First-principles data

PBE+D3(BJ) predicts that BiSbSe3 [Pnma] (-2% uniaxial strain along [010]) has a lattice constant a of 11.64 Å, a lattice constant b of 3.972 Å, a lattice constant c of 11.54 Å, a density of 7.073 g/cm³, a mean distance to the nearest neighbour of 2.737 Å and a shortest distance from Sb to its first shell of neighbours of 2.649 Å.
r²SCAN predicts that InLaSb [I4_1md] (at 1.5 GPa) has a volume of 30.4 Å³ per atom.